DFT results

At the r2SCAN+U level, orthorhombic U$_{2}$BaO$_{6}$ (Pnma) shows a maximum magnetic moment on an individual atom of 0.91 μB, a μ$_{0M}$ of 0.00 T and an energy change from FM to the most stable non-FM ordering of -7 meV per magnetic atom.
At the RPBE against the same mixture relaxed again level, monoclinic Co$_{3}$TcTh$_{2}$ (C2/m) (compare: mixture) shows a RPBE energy relative to the mixture of competing phases of 79 meV per atom.